Simulation summary

## near-interface V_Ga at HfO<sub>2</sub>/GaAs(110), 3.3 Å into GaAs from interface 2, lower (110) face of GaAs against HfO<sub>2</sub>, site bonded to 4 As
HSE results
remark: one site in one model; one charge is only metastable; the defect moves or rebonds away from this site; includes a wider rearrangement of the stack; not converged with the cell's size; this method missed its lab check; includes rebonding
optical (vertical) defect level for charge +2 → +1, referenced to the valence band edge of GaAs: 0.54 eV
E(q = +1, geometry of q = +2) − E(q = +1, relaxed geometry): 0.73 eV
ΔQ (+2/+1): 27.1 amu^½ Å

## As-vacancy defect near the interface of pseudomorphically strained Al<sub>0.25</sub>Ga<sub>0.75</sub>As on GaAs(001), depth 3.5 Å in GaAs from interface 1, 4 Ga nearest neighbours
HSE results
remark: one site in one model; a metastable level; the defect moves or rebonds away from this site; not converged with the cell's size; this method missed its lab check
optical (vertical) defect level for charge -2 → -3, referenced to the valence band edge of GaAs: 0.99 eV
E(q = -3, geometry of q = -2) − E(q = -3, relaxed geometry): 0.27 eV
optical (vertical) defect level for charge -3 → -2, referenced to the valence band edge of GaAs: 0.57 eV
E(q = -2, geometry of q = -3) − E(q = -2, relaxed geometry): 0.15 eV
ΔQ (-2/-3): 3.5 amu^½ Å